GaNb3O9 (space group No. 26), element: Nb by r2SCAN, with a core hole -> mean Nb 3d5/2 binding energy with a core hole 204.55 eV, range of the Nb 3d5/2 binding energies over the sites 0.22 eV